Computed values

Formula, Space group, Case, Method, Remark, Result
Ca2Ag4ZnAl3, P-4m2, "Li atom occupying an Ag lattice site (site 3 of 3), 1-in-16 replacement", DFT-r2SCAN, -, average bond length at the dopant site (5 nearest neighbors) 2.605 Å; ΔV/V (per-atom volumes) 0.324 %
Mg2C3, Pnnm, "Sn substituting for Mg, 1 in 12", DFT-r2SCAN, doubtful: the result may have an error that comes from the set-up or the analysis, average bond length at the dopant site (5 nearest neighbors) 2.526 Å
LiCdBO3, P-6, "Sb substituting for Cd, 1 in 6", DFT-r2SCAN, doubtful: a label or description may not fit the structure that was computed, average bond length at the dopant site (5 nearest neighbors) 2.436 Å
Sr2Rh2Ga3, C2/m, "Pd atom occupying a Rh lattice site, 1-in-8 replacement", DFT-r2SCAN, -, average bond length at the dopant site (5 nearest neighbors) 2.613 Å; ΔV/V (per-atom volumes) 0.520 %
CaZrFe4Si4, P4/mmm, "Ge atom occupying a Si lattice site (5-fold site), 1-in-16 replacement", DFT-PBEsol, doubtful, average bond length at the dopant site (5 nearest neighbors) 2.308 Å
MnBiNbO5, P1, "Cd atom occupying a Bi lattice site, 1-in-4 replacement", DFT-HSE06, -, average bond length at the dopant site (5 nearest neighbors) 2.254 Å
Tl3TaS3Se, R3m, "Cd atom occupying a Tl lattice site, 1-in-12 replacement", DFT-HSE06, doubtful: the result may have an error that comes from the set-up or the analysis, average bond length at the dopant site (5 nearest neighbors) 3.060 Å
CsTe4, P2_1/c, "Cl atom occupying a Te lattice site (site 3 of 4), 1-in-32 replacement", DFT-r2SCAN, doubtful: the result may have an error that comes from the set-up or the analysis, average bond length at the dopant site (5 nearest neighbors) 3.418 Å
Sr2ZnO2I2, C2/m, "S substituting for I, 1 in 12", DFT-HSE06, doubtful: the result may have an error that comes from the set-up or the analysis, average bond length at the dopant site (5 nearest neighbors) 2.948 Å